Calculated properties

| Compound | Symmetry | Method | Calculated energy gap [eV] |
|---|---|---|---|
| monoclinic Hf4SSe9Sn | Cm | HSE06+D3 | 0.99 |